First-principles data

GGA-PBEsol predicts that an interstitial Ni atom in cubic boron arsenide (neutral) has a distance from Ni to B (the 4 nearest B) of 2.11 Å, a stretching force constant between Ni and B (the 4 nearest B) of 4.0 eV/Å², a distance from Ni to As (the 6 nearest As) of 2.45 Å and a stretching force constant between Ni and As (the 6 nearest As) of 2.8 eV/Å².